Sr2Mg16In (R3m) by r²SCAN => mean Sr Bader volume 23.6 Å3, mean Mg Bader volume 17.9 Å3, mean In Bader volume 47.4 Å3